mBEEF run on Mg2Nb2O7 (space group P-1), neutral Nb interstitial, 44-atom cell, from the pure elements (remark: doubtful: it includes the strain energy of another functional's geometry) finished: formation energy E_f = 2.8 eV
vdW-DF3-opt2 run on AgCdInSe3 (space group Cm), (010) surface, 4.3 Å film finished: valence band maximum below the vacuum level = 5.6 eV
PET-OMat-S (machine-learned potential) run on Al₃Au₂NiZrSc₂ (space group Amm2) (remark: without LO-TO splitting) finished: highest Γ-point phonon frequency = 287 cm⁻¹
GW (G₀W₀@r2SCAN) run on half-Heusler BiMgLi finished: theoretical band gap = 1.4 eV; vs observed: band gap = 0.4 eV (antifluorite type)